DFT results

InGaZnO<sub>4</sub> (amorphous, quench rate = 270 K/ps), O atom (bonded to 2 In and 1 Ga; 3.27 Å from the defect) at interstitial H (charge +1; as a hydroxyl; nearest metals Ga at 2.4 Å, Ga at 2.6 Å, In at 2.7 Å, In at 2.8 Å and Ga at 2.9 Å) by DFT-r2SCAN (remark: such values missed their lab check; a learned potential made the glass) -> quadrupole coupling C_Q of ¹⁷O 5.72 MHz, field-gradient asymmetry η 0.86